SevenNet-l3i5 (machine-learned potential) run on HfIr8(100) surface [I4/mmm, no. 139], t_film = 8.2 Å finished: γ_surf = 2.4 J/m^2
PET-OMat-S (machine-learned potential) run on InCu3Au4Sn4(100) surface [C2/m, no. 12], t_film = 13.2 Å finished: γ_surf = 0.5 J/m^2